Computed values

r2SCAN run on rhombohedral Ca₄HgSe₅ (R3m) finished: V/N = 34.1 Å³ per atom